Compound	Space group	Case	Theory	Calculated band gap [eV]
tetragonal Al<sub>6</sub>VMo	P4/mmm	-	HSE06	0.00
trigonal ordered Sc<sub>0.5</sub>Ga<sub>0.5</sub>N	P3m1	[1-100] axis strained uniaxially by -3%	DD-r2SCANH	3.64